DFT results

crystal; space group; system; theory; remark; formation energy E_f [eV]
trigonal Cl6InSb; #149; neutral chlorine vacancy, supercell size: 24 atoms, reference: pure elements; vdW-DF-C09; doubtful: it includes the strain energy of another functional's geometry; 2.95